Relaxed structures from a DFT study of an As dangling bond (backed by one As, one Ga and one In) near the interface of Al2O3 on As-terminated In0.5Ga0.5As(001)

They can include metastable forms and reference structures, such as a clean host or a free molecule. Learned potentials proposed many of the starting structures, and made any amorphous part.

A reaction's end (Al58As56Ga24H6In24O82), relaxed in HSE06:
250
Lattice="11.849 0 0 0 11.7451 0 -0.5169 -0.4714 31.2563" pbc="T T T"
As 7.88 2.168 0.195
As 4.175 4.774 0.21
As 8.248 7.833 0.185
As 2.044 1.709 0.312
H 5.255 5.857 0.304
As 10.774 4.945 0.386
As 9.786 9.824 0.424
As 0.762 6.636 0.469
As 3.535 9.437 0.647
In 5.902 8.803 1.465
In 0.094 2.896 1.594
Ga 2.839 11.604 1.612
Ga 8.562 0.2 1.661
In 5.718 3.054 1.686
Ga 9.094 6.028 1.818
Ga 2.709 5.821 1.9
In 11.741 8.697 1.917
As 10.203 1.475 3.042
As 4.275 1.372 3.114
As 7.462 4.506 3.067
As 4.307 7.296 3.141
As 7.433 10.233 3.092
As 1.486 10.26 3.243
As 1.524 4.245 3.34
As 10.216 7.345 3.507
Ga 8.8 2.946 4.53
In 5.874 -0.01 4.642
In 11.689 -0.03 4.647
Ga 2.923 8.753 4.623
Ga 2.962 2.811 4.697
In 5.818 5.817 4.669
In -0.018 5.756 4.808
Ga 8.764 8.836 4.759
As 1.504 1.384 6.123
As 7.478 1.461 6.078
As 10.124 4.319 6.148
As 4.263 10.241 6.104
As 4.282 4.306 6.16
As 1.568 7.314 6.155
As 7.376 7.319 6.151
As 10.149 10.274 6.188
Ga 2.867 -0.082 7.598
Ga 8.782 -0.006 7.614
In 5.864 2.846 7.629
In -0.094 2.852 7.601
Ga 2.888 5.793 7.593
Ga 8.758 5.83 7.596
In -0.088 8.745 7.616
In 5.798 8.773 7.644
As 4.237 1.378 9.083
As 10.159 1.406 9.087
As 1.487 4.351 9.055
As 7.41 4.363 9.093
As 4.221 7.25 9.075
As 10.133 7.28 9.074
As 1.503 10.209 9.091
As 7.415 10.257 9.077
Ga 2.85 2.871 10.517
Ga 8.79 2.882 10.529
In -0.156 5.766 10.541
Ga 2.84 8.684 10.543
In -0.111 -0.077 10.559
In 5.825 -0.072 10.598
In 5.773 5.79 10.581
Ga 8.765 8.771 10.552
As 1.453 1.449 11.991
As 7.423 1.462 12.024
As 10.142 4.273 12.05
As 1.423 7.23 12.002
As 7.37 7.285 12.004
As 4.253 10.111 11.99
As 10.15 10.218 12.044
As 4.189 4.296 12.057
Ga 2.849 -0.106 13.301
Ga 8.704 5.76 13.413
Ga 8.812 0.023 13.486
Ga 2.721 5.721 13.483
In -0.138 8.693 13.518
In -0.121 2.837 13.602
In 5.835 2.88 13.563
In 5.806 8.684 13.595
As 4.178 1.289 14.804
As 1.479 10.293 14.813
As 4.06 7.164 14.932
As 10.021 7.18 14.886
As 7.455 10.307 14.896
As 10.17 1.385 15.144
As 1.421 4.295 15.142
As 7.348 4.459 15.058
Ga 8.828 8.82 16.326
Ga 2.885 8.893 16.281
In 5.666 -0.167 16.369
Ga 2.802 2.563 16.417
Ga 8.727 2.967 16.475
In 11.552 5.809 16.505
In -0.048 -0.197 16.598
In 5.535 5.745 16.582
As 0.784 8.009 17.489
As 6.612 7.992 17.515
H 8.453 0.358 17.736
As 2.146 0.608 17.798
As 7.34 1.39 17.758
As 4.574 3.539 17.771
As 10.693 9.508 17.923
As 4.724 9.63 17.863
As 9.993 4.5 18.236
H 1.126 7.738 18.94
Al 2.978 3.905 19.454
O 1.372 4.605 19.751
O 6.843 5.862 19.824
O 9.538 11.434 19.757
Al -0.195 3.674 19.861
Al 6.88 7.797 19.92
O -0.046 1.882 19.98
Al 8.601 5.674 19.974
Al 1.536 0.984 20.114
Al 7.421 1.699 20.2
O 6.892 9.556 20.232
O 4.439 0.299 20.33
O 8.742 7.442 20.407
Al 10.357 0.969 20.514
O 9.101 2.267 20.52
O 3.776 5.116 20.582
Al 8.267 10.623 20.555
Al 5.549 10.757 20.594
O 2.706 2.453 20.69
O 6.043 2.741 20.709
Al 4.456 1.902 20.794
O 7.046 0.12 20.921
Al 5.436 5.694 20.876
Al 2.078 5.791 21.053
O 5.402 7.457 21.085
O 1.099 -0.199 21.311
O 2.576 7.47 21.426
O 11.089 3.828 21.562
O 8.7 4.904 21.592
O 0.337 6.344 21.592
Al 9.785 8.201 21.684
O 11.473 8.839 21.906
O 9.072 9.822 21.91
Al 9.298 3.266 21.999
Al 4.093 8.255 22.015
O 4.663 9.976 22.001
O 10.465 0.634 22.284
O 6.208 5.071 22.399
Al 1.02 7.785 22.429
Al 0.581 10.352 22.431
O 4.377 2.597 22.513
Al 6.142 3.272 22.463
O 1.913 4.688 22.489
O 7.75 2.482 22.628
Al 0.12 4.94 22.612
Al 2.651 3.126 22.714
Al 7.893 5.832 22.918
O 9.219 7.115 22.997
O 1.839 9.32 23.091
O 1.179 2.337 23.301
Al 9.683 10.765 23.277
Al 11.357 1.727 23.361
O 10.058 2.905 23.637
Al 4.731 10.911 23.568
O 4.055 7.661 23.717
O 5.846 0.683 23.762
O 11.354 10.7 23.906
O 8.413 -0.037 24.026
Al 7.426 1.43 24.023
O 3.487 0.449 24.083
O 1.202 7.16 24.106
O 6.095 3.093 24.312
O 11.368 5.09 24.29
O 7.045 6.962 24.252
Al 4.579 1.883 24.413
O 8.291 4.779 24.365
O 6.055 9.925 24.353
O 8.964 9.381 24.544
O 3.168 3.265 24.578
Al 8.747 7.656 24.638
Al 2.517 8.469 24.585
Al 5.344 7.128 24.779
O 3.683 9.907 24.845
Al 9.917 4.174 24.872
Al 7.62 10.4 24.961
O -0.106 1.36 25.06
Al 6.649 4.593 25.081
Al 1.455 2.373 25.171
O 5.079 5.419 25.239
Al 0.813 5.879 25.337
Al -0.223 -0.326 25.527
Al 2.945 -0.34 25.644
O 7.848 1.597 25.821
Al 3.573 4.566 25.776
O 2.498 5.889 25.94
O 9.516 6.935 25.977
Al 5.225 9.797 25.979
O 1.293 10.746 26.046
O 0.949 3.768 26.135
O 2.411 1.293 26.197
O 4.875 1.955 26.233
O 5.264 8.034 26.301
O 2.152 8.414 26.339
O 9.822 3.349 26.423
O 10.283 -0.047 26.64
O 6.977 10.246 26.583
Al 9.467 1.546 26.667
Al 6.496 2.303 26.721
O 6.787 4.061 26.73
O 4.337 11.094 26.839
O 0.284 6.593 26.891
Al 10.612 7.47 27.197
O 11.124 9.167 27.314
O 3.443 3.824 27.42
Al 1.084 9.534 27.402
Al 3.42 2.013 27.473
Al 2.106 6.952 27.458
Al 1.048 3.654 27.902
Al 5.162 7.567 28.033
Al 9.627 3.68 28.244
Al 6.709 4.794 28.333
O 3.778 6.495 28.259
Al 7.531 10.026 28.254
Al 10.508 10.581 28.318
O 9.257 1.94 28.402
O 6.774 2.004 28.398
O 6.536 6.525 28.417
O 8.236 8.475 28.362
O 1.736 2.091 28.461
O 0.365 11.047 28.549
O 11.291 4.077 28.609
Al 4.65 11.216 28.598
O 8.419 4.886 28.736
O 1.636 5.221 28.709
O 1.725 8.385 28.69
O 4.656 9.108 28.741
O 8.853 11.141 28.69
O 10.294 6.736 28.802
O 4.325 1.323 28.868
Al 3.551 4.855 28.951
Al 8.383 6.855 29.014
O 6.398 11.18 29.025
O 2.9 10.974 29.105
Al 7.875 0.815 29.183
O 5.348 4.07 29.18
Al 1.52 0.445 29.3
Al -0.157 5.674 29.344
Al 3.035 9.231 29.559
Al 5.545 2.331 29.659
H 11.049 8.895 30.147
O 10.348 9.554 30.077
H 9.946 0.535 30.812
H 10.697 0.521 30.854
